Within r²SCAN, wurtzite GaN with Gd on 8.33% of the cation sites ((0001) film at +1% biaxial strain, one quasi-random Ga44Gd4N48 cell, lowest unconstrained path found for polarization reversal in 48 formula units) (remark: not checked against measurements) is found to have a polarization switching barrier of 89.8 meV per formula unit.
Y/Mo co-substituted Pca2₁ ZrO2 (Y on 12.5% of cation sites, Mo on 6.25% of cation sites) (zero stress, single Zr26Y4Mo2O64 SQS, homogeneous polarization switching via the tetragonal phase) was studied in r²SCAN+rVV10 (remark: not checked against measurements; the path passes a structure below both polar states; probably an upper bound), where its polarization switching barrier equals 15.4 meV per formula unit.
Y-doped wurtzite Al0.67Sc0.33N with Y on 4.17% of cation sites (cell relaxed to zero stress, single Al30Sc16Y2N48 SQS, lowest-energy polarization inversion path found with no imposed uniformity, 48 f.u.) was studied in LDA (remark: not checked against measurements), where its polarization switching barrier equals 56.3 meV per formula unit.
Pca2₁ Hf0.5Zr0.5O2 with 6.25% Ti on the cation sites ((001) thin film, in-plane biaxial strain +2%, one Hf15Zr15Ti2O64 quasirandom supercell, homogeneous ferroelectric switching along the Pbcm path in which O²⁻ penetrates the cation planes) was studied in r²SCAN+rVV10 (remark: not checked against measurements), where its polarization switching barrier equals 153.0 meV per formula unit, its energy of the switched state referenced to the as-built state, dopants staying on the same sites equals 0.7 meV per formula unit and its ferroelectric polarization P_s along c, half of the total reversal 2P_s equals 74.6 μC/cm².
Pca2₁ Hf0.5Zr0.5O2 with 6.25% Mn on cation sites, compensated by vacancies on 3.12% of O sites (at zero stress, one Hf15Zr15Mn2O62 SQS realization, spatially uniform switching, roles of polar and spacer layers exchanged) was studied in LDA (remark: not checked against measurements), where its polarization switching barrier equals 57.6 meV per formula unit, its energy of the switched state referenced to the as-built state, dopants staying on the same sites equals 41.5 meV per formula unit and its ferroelectric polarization P_s along c, half of the total reversal 2P_s equals 50.7 μC/cm².
Pca2₁ HfO2 with 3.12% Mg on cation sites, compensated by vacancies on 1.56% of O sites ((001) film, equibiaxial strain -1%, one SQS realization (Hf31MgO63), lowest unconstrained path found for polarization switching in 32 f.u.) was studied in r²SCAN (remark: not checked against measurements; the path passes a structure below both polar states), where its polarization switching barrier equals 32.0 meV per formula unit.
Within HSE06 on r²SCAN+rVV10 geometries, Gd–Ga co-doped polar o-phase Hf0.5Zr0.5O2 (Pca2_1) with Gd on 3.12% and Ga on 3.12% of cation sites, compensated by vacancies on 1.56% of O sites (at zero stress, one Hf15Zr15GdGaO63 SQS realization, spatially uniform switching, roles of polar and spacer layers exchanged) (remark: not checked against measurements) is found to have a polarization switching barrier of 39.0 meV per formula unit.
Within r²SCAN, Y-doped wurtzite Al0.75Sc0.25N with Y on 16.7% of cation sites (biaxially strained (-1%) (0001) film, single Al28Sc12Y8N48 SQS, coherent polarization reversal through the layered hexagonal phase) (remark: not checked against measurements) is found to have a polarization switching barrier of 304.4 meV per formula unit and an energy of the switched state referenced to the as-built state, dopants staying on the same sites of -2.8 meV per formula unit.
Within LDA, polar orthorhombic (Pca21) Hf0.5Zr0.5O2 with Gd on 6.25% of the cation sites and compensating vacancies on 1.56% of the O sites ((001) film at 0% biaxial strain, one quasi-random Hf15Zr15Gd2O63 cell, uniform polarization reversal with oxygen crossing the cation planes, through Pbcm) (remark: not checked against measurements) is found to have a polarization switching barrier of 145.3 meV per formula unit, an energy of the switched state referenced to the as-built state, dopants staying on the same sites of 3.3 meV per formula unit and a ferroelectric polarization P_s along c, half of the total reversal 2P_s of 66.3 μC/cm².
Within PBEsol, Pca2₁ Hf0.5Zr0.5O2 with 6.25% Al on cation sites, compensated by vacancies on 1.56% of O sites ((111) film, -1% biaxial strain, Hf15Zr15Al2O63 SQS cell, homogeneous polarization switching with polar and spacer layers interchanged) (remark: not checked against measurements) is found to have a polarization switching barrier of 31.7 meV per formula unit, an energy of the switched state referenced to the as-built state, dopants staying on the same sites of 17.0 meV per formula unit and a ferroelectric polarization P_s along c, half of the total reversal 2P_s of 43.3 μC/cm².
Within r²SCAN, Y-doped wurtzite GaN with Y on 33.3% of cation sites (biaxially strained (-3%) (0001) film, single Ga32Y16N48 SQS, coherent polarization reversal through the layered hexagonal phase) (remark: not checked against measurements) is found to have a polarization switching barrier of 415.3 meV per formula unit and an energy of the switched state referenced to the as-built state, dopants staying on the same sites of 3.4 meV per formula unit.
Within r²SCAN, wurtzite-structure AlN with 12.5% cation-site occupancy by germanium and 4.17% charge-compensating metal-site vacancies (zero pressure, single Al40Ge6N48 SQS realization, uniform (no nucleation or domain walls) switching through the layered hexagonal structure) (remark: not checked against measurements) is found to have a polarization switching barrier of 236.9 meV per formula unit, an energy of the switched state referenced to the as-built state, dopants staying on the same sites of 9.8 meV per formula unit and a ferroelectric polarization P_s along c, half of the total reversal 2P_s of 134.7 μC/cm².
Within r²SCAN, wurtzite AlN alloyed with Ca and Si at 8.33% and 8.33% of the cation sites, respectively ((0001) film, equibiaxial strain +1%, one SQS realization (Al40Ca4Si4N48), lowest unconstrained path found for polarization switching in 48 f.u.) (remark: not checked against measurements) is found to have a polarization switching barrier of 74.7 meV per formula unit.
Within r²SCAN+rVV10, Pca2₁ ZrO2 with 6.25% Sc on cation sites, compensated by vacancies on 1.56% of O sites ((001) thin film, in-plane biaxial strain -1%, one Zr30Sc2O63 quasirandom supercell, homogeneous ferroelectric switching along the Pbcm path in which O²⁻ penetrates the cation planes) (remark: not checked against measurements) is found to have a polarization switching barrier of 131.9 meV per formula unit, an energy of the switched state referenced to the as-built state, dopants staying on the same sites of 1.4 meV per formula unit and a ferroelectric polarization P_s along c, half of the total reversal 2P_s of 65.7 μC/cm².
Within HSE06 on r²SCAN+rVV10 geometries, Ta,N-codoped polar orthorhombic ZrO2 (Pca2₁) with Ta on 3.12% of cation sites and N on 1.56% of anion sites (cell relaxed to zero stress, single Zr31TaO63N SQS, lowest-energy polarization inversion path found with no imposed uniformity, 32 f.u.) (remark: not checked against measurements; its saddle is one of uniform reversal) is found to have a polarization switching barrier of 40.4 meV per formula unit.
Al/Ta co-substituted Pca2₁ ZrO2 (Al on 3.12% of cation sites, Ta on 3.12% of cation sites) (cell relaxed to zero stress, single Zr30AlTaO64 SQS, lowest-energy polarization inversion path found with no imposed uniformity, 32 f.u.) was studied in r²SCAN+rVV10 (remark: not checked against measurements), where its polarization switching barrier equals 21.9 meV per formula unit.